Calculated properties

We ran r²SCAN + one-dimensional multiphonon theory with HSE06 coupling on H_i–N_i in monoclinic HfO2 (space group P21/c) (spin magnetic moments of 0 and 1 μB in charge states 0 and -1, respectively) (remark: one charge is never the lowest (negative U); from an extrapolated curve; other routes probably dominate; such values missed their lab check badly, and real capture can be far faster) and found that its electron capture cross-section σn at 300 K via direct multiphonon emission, defect charge q = 0 before capture is 1.2e-21 cm².
We ran r²SCAN + one-dimensional multiphonon theory with HSE06 coupling on P on Si's site next to interstitial H in beta-Si3N4 (space group P63/m) (net spin 0 μB at charge +2 and 1 μB at charge +1, in a metastable form at charge +1) (remark: one charge is never the lowest (negative U); the pair isn't bound at some charges; from an extrapolated curve; near or past the s-wave limit, so it only shows fast capture; such values missed their lab check badly, and real capture can be far faster) and found that its electron capture cross-section σn at 300 K via direct multiphonon emission, defect charge q = +2 before capture is 1.4e-12 cm².